crystal; symmetry; case; functional; remark; result
Hg2Zn6S6TeSe; Imm2, orthorhombic; -; r²SCAN; -; mean electron effective mass 0.13 m_e
Ta2Nb; I4/mmm; neutral Ta vacancy, 27-atom cell; r²SCAN; -; density of states within about 0.4 eV of the Fermi level 1.254 states/eV per atom
Au5Hf3; P4/mmm, tetragonal; -; LDA; doubtful: it includes the strain energy of another functional's geometry; formation energy -0.59 eV/atom
CuNi2Ru; P-6m2, hexagonal; (11-20) face, film thickness 6.4 Å; HSE06; -; work function 4.48 eV